Computed values

Na<sub>2</sub>MnPa<sub>2</sub>Se<sub>6</sub> in C2/m, No. 12
functional: r2SCAN+rVV10
effective mass of electrons: 4.60 m_0

Tl2(SeH)Cl in P21/m
functional: r2SCAN+rVV10
average atomic basin volume of thallium from Bader analysis: 30.0 Å³
average atomic basin volume of hydrogen from Bader analysis: 6.9 Å³
average atomic basin volume of selenium from Bader analysis: 31.4 Å³
average atomic basin volume of chlorine from Bader analysis: 30.8 Å³